r2SCAN predicts that Ba₄CmIr₃O₁₂ in No. 12 has a volume of 14.9 Å^3/atom.

r2SCAN gives PtRhSnO6 in P42nm a volume of 11.1 Å^3/atom.